HSE06 gives the W interstitial in alpha-Al$_{2}$O$_{3}$ [R-3c] (net spin 1 μB at charge +5 and 0 μB at charge +4) (remark: one charge is never the lowest (negative U); the same atoms are lower as another defect; it has rearranged away from the named sites; an unsure charge correction) a generalised configuration coordinate offset ΔQ between the +5 and +4 charge states of 4.72 amu^½ Å and a largest shift in atomic position between the relaxed +5 and +4 charge states of 0.83 Å. HISS gives a Fe-on-Si substitution in 3C-SiC [F-43m] (net spin 2 μB at charge +2 and 1 μB at charge +1) (remark: the spin is unsure) a generalised configuration coordinate offset ΔQ between the +2 and +1 charge states of 0.45 amu^½ Å and a largest shift in atomic position between the relaxed +2 and +1 charge states of 0.03 Å.